Formula, Symmetry, System, Method, Remark, Result
monoclinic ZrAuGa, No. 12, -, r2SCAN meta-GGA, -, E_f -0.63 eV atom⁻¹
Mg2BN2Br, C2/c, at 4 GPa, DFT (PBEsol), -, volume per atom 14.4 Å^3/atom
trigonal Sn3SSe5, No. 156, -, r2SCAN+D3(BJ), -, volume per atom 25.7 Å^3/atom
PbCd3Se2S2, C2, -, HSE06 hybrid DFT, doubtful: it includes the strain energy of another functional's geometry, alloy formation enthalpy from the I-42m parent compounds PbCd3Se4 and PbCd3S4 -0.764 meV/atom
NbMo2Si6, C222, -, DFT (PBEsol), -, electronic density of states near the Fermi level (within about 0.2 eV) 0.280 states/eV per atom; VRH shear modulus G 160.1 GPa; aggregate Young's modulus Y (VRH) 382.6 GPa; ν_VRH 0.195; polycrystalline longitudinal sound velocity 8.284 km s⁻¹; vt (polycrystal) 5.101 km s⁻¹
monoclinic BaPdS2O6, No. 15, -, AM05, -, calculated Eg (direct) 1.576 eV
Mg4InGaP2N8, Pm, -, DFT (PBEsol), -, volume per atom 11.5 Å^3/atom
rhombohedral Lu2Al2GaN5, No. 166, under uniaxial strain of -1.2% in the [1-100] direction, PBE0, -, calculated Eg (direct) 3.806 eV
tetragonal ZrPd2Au, No. 139, -, HSE06 hybrid DFT, -, volume per atom 16.6 Å^3/atom
Mg3CdCu2, P4/mmm, -, optB88-vdW, -, volume per atom 17.3 Å^3/atom
Ge2N2O, Cmc21, -2% uniaxial strain along [010], GLLB-SC, -, calculated Eg (direct) 4.973 eV
orthorhombic ordered Rb0.75K0.25H, No. 65, -, DFT (PBEsol), -, static dielectric constant ε0 8.5